Calculated properties

r²SCAN gives the gadolinium cobalt boride GdCoB$_4$ (Pbam) a logarithmic volume derivative of the magnetic moment of 0.51 and a bulk modulus of 194 GPa.